First-principles data

compound & symmetry & functional & magnetic moment [μB/atom] \\
\hline
Ac$_{2}$TiVS$_{6}$ & No. 14 & r²SCAN & 0.00 \\
GdMg2 & Fd-3m & r²SCAN & 0.00 \\
Ca$_{2}$PtScO$_{6}$ & No. 14 & r²SCAN & 0.10 \\
RaMnF6 & R-3m & r2SCAN+U & 0.38 \\
MoOSeCl$_{7}$ & No. 2 & r2SCAN+U+rVV10 & 0.00 \\
RbTlCo$_{2}$Br$_{6}$ & No. 15 & r2SCAN+U+rVV10 & 0.00 \\
La$_{3}$AuC & No. 12 & r²SCAN & 0.00 \\
MnAu5Al2 & Pbam & r²SCAN & 0.00 \\